Calculated properties

formula & symmetry & system & theory & result \\
\hline
AuBi & I4/m & - & PET-OMAD-S (machine-learned potential) & volume 25.8 Å³/atom \\
TiIn2AlO6 & R3 & biaxially strained by -2% in the (0001) plane & DFT-LDA & net magnetic moment μ 0.08 μ_B/atom \\